DFT-PBEsol predicts that Li₂HgGeS₂Se₂ (#42) ((001) in-plane biaxial strain of -1%) has a strain energy per atom of 0.826 meV atom⁻¹ and a half-trace of the in-plane stress tensor (compression negative) of -0.598 GPa.

DFT (r2SCAN) predicts that Ti2CuAl3 (P63/mmc) (+2.4% shear strain between [11-20] and [0001]) (remark: doubtful) has a strain energy per atom of 2.406 meV atom⁻¹ and a shear component of the stress tensor of 2.122 GPa.